First-principles data

Formula & Symmetry & Case & Functional & Remark & Result \\
\hline
NiAl & Pm$\bar{3}$m, No. 221 & Ta_Ni at the (110) APB, 1/2[1$\bar{1}$1] shift, after a sideways translation away from the ideal geometry & PBEsol on r2SCAN geometries & not checked against measurements & E$_{seg}$ at the site nearest the fault plane, negative for binding -0.677 eV \\
pair of neutral Sr and Sb atoms in vacuum & - & zero of energy at infinitely separated atoms, lowest electronic state obtained & scalar-relativistic r2SCAN & not checked against measurements & V(r = 0.3 Å) 11333.7 eV; V(r = 0.35 Å) 7776.1 eV; V(r = 0.4 Å) 5382.2 eV; V(r = 0.45 Å) 3820.4 eV; V(r = 0.5 Å) 2809.2 eV; V(r = 0.6 Å) 1629.9 eV \\
D022 Al$_3$Nb & - & Al3Ti-type (D0_22) monocrystal with (100) top facet, current flow along [010], zero surface specularity & r2SCAN + a Boltzmann size-effect model & not checked against measurements; its bulk resistivity comes from a calculation that missed its lab check & 295 K resistivity of a square nanowire, 5 nm × 5 nm cross-section 175 μΩ cm; 295 K resistivity of a square nanowire, 10 nm × 10 nm cross-section 103 μΩ cm; 295 K resistivity of a square nanowire, 20 nm × 20 nm cross-section 65.5 μΩ cm \\
4H-SiC & P6$_3$mc, No. 186 & phosphorus at an interstitial site (P$_\text{i}$), 4H, q = +3, n$_{def}$ = 1×10²⁰ cm⁻³, without phonon-carrier scattering, isotropic average & r2SCAN + T-matrix and Boltzmann transport & this method missed its lab check on dopants that give free carriers; the defect's scattering is probably a little low & LTC at 300 K with the defect modelled as massless and altering only the interatomic force constants 281 W/(m·K) \\
GeAsSe & Pnna, No. 52 & zinc at an interstitial site (Zn$_\text{i}$) & HSE & this charge state isn't settled & minimum Zn–Se interatomic distance in charge state +2 2.44 Å; minimum Zn–Se interatomic distance in charge state 0 2.45 Å; minimum Zn–Se interatomic distance in charge state -2 2.55 Å \\
gaseous IrCl3(OH) & - & name: trichloro(hydroxo)iridium & ωB97X-D3(BJ) & - & zero-point vibrational energy (ZPVE) 0.487 eV; lowest vibrational frequency in the harmonic approximation 48 cm^-1; highest normal-mode frequency (harmonic) 3815 cm^-1 \\
clean Cu(111) surface & - & Br atom (in Br3Si; bonded to Si) of reacted SiBr4 (split into Br3Si (on Cu) and Br (on Cu)), coverage = 1.14/nm2 & r2SCAN on r2SCAN+rVV10 geometries & other products may be lower & Br Bader charge (ground state) -0.64 e; Bader charge on core-ionised Br, counting the hole's positive charge -0.02 e; number of electrons gained by the adsorbate on core-hole formation from Bader analysis, which overestimates the charge transfer 0.67 \\
w-AlN & - & aluminum-on-nitrogen antisite defect (AlN), charge +3, spin 1/2, about C1 symmetry, nucleus: N with 4 Al at 1.83 to 1.93 Å, 2.82 Å from the atom with the most spin & DD-PBE0 on HSE06 geometries & this charge is never the stable one & a$_{iso}$(¹⁴N) 16.6 MHz; ¹⁴N anisotropic hyperfine constant b (A∥ = a + 2b) 2.62 MHz; ¹⁴N nuclear quadrupole coupling constant -0.28 MHz; spin density integrated over the atom's Voronoi cell 0.058 electrons \\
gas-phase ion-pair formation e⁻ + BF3(PMe3) → BF2(PMe3)⁺ + F⁻ + e⁻ & - & - & PBE0-D3(BJ)//ωB97X-D3(BJ) & not checked against measurements & thermodynamic threshold energy at 0 K 8.41 eV \\
the gas-phase dissociative ionization e⁻ + SiHFClBr → SiHClBr⁺ + F + 2 e⁻ & - & - & ωB97M-V//ωB97X-D3(BJ) & not checked against measurements & thermodynamic threshold energy at 0 K 14.21 eV \\
IrO$_2$ & P4$_2$/mnm, No. 136 & V_O–F complex, F coordinated by 3 Ir and 1 O, vacancy formation energy included, F referenced to F$_2$ gas and removed O to elemental O & r²SCAN & not checked against measurements & solution energy without ZPE correction 0.04 eV; E$_{sol}$ (with ZPE) 0.08 eV \\
near-interface O vacancy in SiO$_2$/4H-SiC(11$\bar{2}$0) & - & layer: amorphous SiO$_2$, distance from interface 1: 4.9 Å, bonded atoms: 2 Si & HSE & one site in one model; this method missed its lab check & A$_{iso}$(29Si) of the atom with the highest spin population, q = +1 -1119.1 MHz \\